Computed values

With vdW-DF-cx, we obtain for K2Li2SeS (Imma) an energy of mixing from KLiSe and KLiS in the P4/nmm structure of 4.905 meV/atom.